{"formula": "gaseous MoCpBr2", "case": "name: dibromo(cyclopentadienyl)molybdenum", "xc": "PBE0-D3(BJ)//ωB97X-D3(BJ)", "remark": "the doublet is spin-contaminated, so the true gap may differ much", "doublet–quartet electronic energy gap (E_D − E_Q) [eV]": 0.32}
{"formula": "gaseous MoCpMe⁺", "case": "quartet, cation of: (cyclopentadienyl)(methyl)molybdenum", "xc": "B2GP-PLYP-D3(BJ)//ωB97X-D3(BJ)", "doublet–quartet electronic energy gap (E_D − E_Q) [eV]": 0.32}
{"formula": "gaseous Ru(OH)4⁻", "case": "quartet, anion of: tetrahydroxoruthenium", "xc": "r²SCAN-D4//ωB97X-D3(BJ)", "remark": "the doublet is spin-contaminated, so the true gap may differ much", "doublet–quartet electronic energy gap (E_D − E_Q) [eV]": 0.58}
{"formula": "gaseous MoCp2F2⁻", "case": "quartet, rearranged, anion of: bis(cyclopentadienyl)difluoromolybdenum", "xc": "r²SCAN-D4//ωB97X-D3(BJ)", "doublet–quartet electronic energy gap (E_D − E_Q) [eV]": 0.25}
{"formula": "gaseous TiClBr⁻", "case": "quartet, anion of: bromochlorotitanium", "xc": "ωB97M-V//ωB97X-D3(BJ)", "remark": "a ground state's spin is unsure; the ion may have a lower form", "doublet–quartet electronic energy gap (E_D − E_Q) [eV]": -0.13}